First-principles data

With HISS, we obtain for the neutral point defect V_{Ni} in tetragonal Ni₂ScP₂ in I4/mmm (25-site supercell) a DOS within ~0.4 eV of EF of 0.210 states/eV per atom. With HSE06, we obtain for the neutral point defect Se_{Cu} in cubic Cu₃Ba₄O₆Se in Im3̄m (28-site supercell) a DOS within ~0.4 eV of EF of 0.131 states/eV per atom. Calculations on the neutral point defect V_{Pd} (site 3 of 3) in monoclinic NiPd₃Si₄ in Pm (32-site supercell) with rev-vdW-DF2 yield a DOS within ~0.4 eV of EF of 0.293 states/eV per atom. Calculations on cubic NiSb₂ in Pa3̄ with LDA yield a DOS within ~0.4 eV of EF of 0.384 states/eV per atom. With LDA, we obtain for the neutral point defect V_{Zn} in hexagonal Zn₆Zr₂Ca in P6/mmm (27-site supercell) a DOS within ~0.4 eV of EF of 0.685 states/eV per atom. Calculations on the neutral point defect V_{Mn} in tetragonal Mn₂La₂BaO₇ in I4/mmm (24-site supercell) with r2SCAN yield a DOS within ~0.4 eV of EF of 0.243 states/eV per atom, a DOS spin polarization near EF of 74.96 %, a total spin magnetic moment of the cell of 9 μ_B and a highest spin magnetic moment among all atomic sites of 2.660 μ_B. With PBEsol, we obtain for tetragonal Ru₃CuNi₂Pt₂ in I4mm a DOS within ~0.4 eV of EF of 1.434 states/eV per atom, a G_VRH of 120.8 GPa, a Young's modulus E in the Hill approximation of 315.6 GPa, a maximum zone-centre vibrational frequency of the computational cell of 236.9 1/cm, an energy of mixing ΔE_mix (reference states: PtNiCu₂ and PtNiRu₂, both in space group P4mm) of 111.9 meV per atom and a Poisson's ratio (Hill) of 0.306. With HSE06, we obtain for a neutral Si vacancy (site 2 of 5) in Si5C7 in Pmm2 (48-atom cell) a DOS within ~0.4 eV of EF of 0.002 states/eV per atom. Calculations on tetragonal SnAg₂Au in P4/mmm with HSE03 yield a DOS within ~0.4 eV of EF of 0.267 states/eV per atom. Calculations on the neutral point defect V_{Ag} (site 3 of 4) in monoclinic Ag₇Au₄Sb in C2/m (36-site supercell) with HSE06 yield a DOS within ~0.4 eV of EF of 0.225 states/eV per atom. Calculations on the point defect Ti_{Hf} in cubic ZnNiPtHf in F4̄3m (x_Ti = 25%) with WC yield a DOS within ~0.4 eV of EF of 0.623 states/eV per atom. Calculations on the point defect Li_{Ni} in tetragonal Al₃NiPtCo in P4/mmm (on 1 of 8 sublattice sites) with r2SCAN+rVV10 yield a DOS within ~0.4 eV of EF of 0.398 states/eV per atom. Calculations on Au substituting for Ni (site 3 of 3) in NbNi7 in P-6m2 (1 in 21) with TM yield a DOS within ~0.4 eV of EF of 1.343 states/eV per atom. With vdW-DF3-opt1, we obtain for the neutral point defect V_{O} (next to 4 Sc) in cubic Ir₂Sc₂O₇ in Fd3̄m (44-site supercell) a DOS within ~0.4 eV of EF of 0.554 states/eV per atom. Calculations on hexagonal InPtU in P6̄2m with HSE06 yield a DOS within ~0.4 eV of EF of 0.395 states/eV per atom, a DOS spin polarization near EF of 10.27 % and a highest spin magnetic moment among all atomic sites of 2.019 μ_B. With LDA, we obtain for the point defect Ni_{Cu} in cubic CuPt₇ in Fm3̄m (on 1 of 4 sublattice sites) a DOS within ~0.4 eV of EF of 1.295 states/eV per atom, a DOS spin polarization near EF of -7.51 % and a highest spin magnetic moment among all atomic sites of 0.817 μ_B. Calculations on monoclinic IrRu in Cm with HSEsol yield a DOS within ~0.4 eV of EF of 0.749 states/eV per atom. With PBEsol, we obtain for Nb-site vanadium in trigonal NbGe₂ in P3₂12 (on 1 of 9 sublattice sites) a DOS within ~0.4 eV of EF of 0.375 states/eV per atom. Calculations on the point defect Cd_{Al} in A15 AlNb₃ (x_Cd = 25%) with PBEsol yield a DOS within ~0.4 eV of EF of 1.198 states/eV per atom. Calculations on the point defect Ge_{As} in tetragonal Pt₂BaAs₂ in I4/mmm (on 1 of 10 sublattice sites) with vdW-DF-cx yield a DOS within ~0.4 eV of EF of 0.452 states/eV per atom. With HSE06, we obtain for the point defect Pd_{Cu} in hexagonal Cu₃Co₂Ti₃ in P6̄2m (on 1 of 9 sublattice sites) a DOS within ~0.4 eV of EF of 0.378 states/eV per atom. Calculations on Ta substituting for Ti in Ti2Rh6B in Fm-3m (1 in 8) with LDA yield a DOS within ~0.4 eV of EF of 0.537 states/eV per atom. With HSE06, we obtain for the point defect Ag_{In} in D019 InNi₃ (on 1 of 6 sublattice sites) (remark: doubtful: the cells may be in different spin or electronic states, so their differences needn't come from the stated change) a DOS within ~0.4 eV of EF of 0.308 states/eV per atom, a DOS spin polarization near EF of -24.17 %, a total spin magnetic moment of the cell of 12.33 μ_B and a highest spin magnetic moment among all atomic sites of 0.825 μ_B. Calculations on orthorhombic Sn₇NbIr₄ in Immm (close dopant pair) with optB88-vdW yield a DOS within ~0.4 eV of EF of 0.389 states/eV per atom.